Rb2TeCl4I2 [I4/m]; DFT-PBEsol; m_e*: 0.56 m_0
In2Al4P3As3 [P3m1]; DFT-r2SCAN; m_e*: 0.36 m_0
PbCd2SSe2 [P-3m1]; optB88-vdW (remark: doubtful: the gap is so narrow that the bands may be inverted); m_e*: 0.19 m_0
ZnReO3 [R-3]; DFT-r2SCAN; m_e*: 1.31 m_0
K3AgCl4 [Cmmm]; r2SCAN+D4; m_e*: 0.45 m_0
Sn2Se5 [C2/m]; DFT-r2SCAN; m_e*: 0.23 m_0
SrCa2Te3 [P-3m1]; DFT-r2SCAN; m_e*: 0.36 m_0
CsLi2SbBr6 [R-3]; r2SCAN+D3(BJ); m_e*: 0.86 m_0
HgMg3STe3 [P3m1]; DFT-HSE06; m_e*: 0.14 m_0
Y2HfTiN2O4 [C2]; WC; m_e*: 0.77 m_0
Al6BP7 [R3m]; DFT-r2SCAN; m_e*: 0.21 m_0
Sn3SSe5 [R3]; DFT (LDA); m_e*: 0.32 m_0
InGaAlN3 [P3m1]; LMBJ; m_e*: 0.23 m_0
TeAsCl [P3m1]; rVV10; m_e*: 0.20 m_0
AgIrS2 [R-3m]; MGGAC; m_e*: 0.38 m_0
RbGeP [R3m]; DFT-r2SCAN; m_e*: 0.35 m_0